pyrochlore In2Ge2O7, P = 6 GPa by HSE06@PBE => calculated E_gap 3.29 eV [experiment: In2Ge2O7 (C2/m) at ambient pressure: band gap = 4.43 eV]
In4Se3S in P3m1, -0.5% uniaxial strain parallel to [1-100] by HSE06@PBE => calculated E_gap 1.06 eV